free-standing HfO2 slab (parent phase: polar orthorhombic Pca21, orientation: (101), cation layers: 8), P ∥ c, 4 H2O(ads) per face, 36 Å² cell | r2SCAN+rVV10 (remark: this method missed its lab check; includes the effect of the field from its faces' net charge; it may have no barrier to the lower form; only metastable) | energy change from the bare film (per H2O taken up, negative if favorable): -1.508 eV
free-standing Hf0.5Zr0.5O2 slab (parent phase: polar orthorhombic Pca21, orientation: (101), cation layers: 8), polar axis c, Hf and Zr in alternate planes, in-plane lattice relaxed, with areas as cut, with 1 × (OH⁻ added on the positive face and H⁺ added on the negative face) per 37 Å² cell | r2SCAN+rVV10 (remark: not checked against measurements; rough, as the bare film leaves this phase) | energy change from the bare film (per pair of charges put on the faces, taking up H2O, negative if favorable): -0.416 eV